We ran GW (G0W0 from PBE) on KZnCO3F (P-6m2) and found that its theoretical smallest direct gap is 3.614 eV.